Simulation summary

1. HfNi2Ga (space group Fm-3m), (110) surface, 4.2 Å film: DFT-PBEsol density of states within about 0.2 eV of the Fermi energy 0.934 states/eV per atom
2. Ca4 Sn1 Zn3 (space group R$\bar{3}$m): HSE12s density of states within about 0.4 eV of the Fermi energy 0.528 states/eV per atom